When Hf3Si3N8 (C2) (at 20 GPa) is calculated with r²SCAN, the longest N bond length in the first coordination shell is 1.807 angstrom and the change in cell volume is -9.081 %.

We ran GGA-PBE on Ge3Si3N8 (#44) (+2.25% uniaxial deformation along [100]) and found that its longest N bond length in the first coordination shell is 2.015 angstrom and its ⟨ε_⊥⟩ is -0.389 %.

We ran r2SCAN+D3(BJ) on NbNBr (#31) (+1% uniaxial deformation along [100]) and found that its longest N bond length in the first coordination shell is 2.074 angstrom and its ⟨ε_⊥⟩ is -0.288 %.

When scandium indium nitride (Sc5InN6) (#10) (-1% uniaxial deformation along [010]) is calculated with GGA-PBE, the longest N bond length in the first coordination shell is 2.356 angstrom and the ⟨ε_⊥⟩ is 0.205 %.